DFT results

Within r2SCAN+rVV10, KPbCu2Br6 (P1) is found to have an absolute value of the spin moment μ_S at the Cu site (SOC included) of 0.31 Bohr magnetons and a total spin moment M_spin with spin–orbit coupling (SOC) of 1.00 μB per formula unit. HfTaMnFe (P4mm, #99) was studied in r2SCAN meta-GGA, where its main component V_zz of the EFG tensor at Hf equals -2.80 ×10²¹ V/m², its η_Q(Hf) equals 0.00, its magnitude of e²qQ/h at the Hf site equals 228 MHz, its highest ν_NQR(Hf) equals 48.9 MHz, its main component V_zz of the EFG tensor at Ta equals 3.48 ×10²¹ V/m² and its η_Q(Ta) equals 0.00.